Computed values

Calculations on the 193Ir Mössbauer effect in monoclinic Y8IrIn2 (C2/m) with DFT (r2SCAN) yield a QS(Ir) of -1.93 mm/s, a Vzz(Ir) of -12.2 ×10²¹ V/m² and a ηQ(Ir) of 0.36.
With r2SCAN+SOC, we obtain for hexagonal NbFe6Ge6 (P6/mmm) an orbital magnetic moment of iron with spins along c of 0.060 Bohr magnetons and a mL(Fe) with spins along the a direction of 0.058 Bohr magnetons.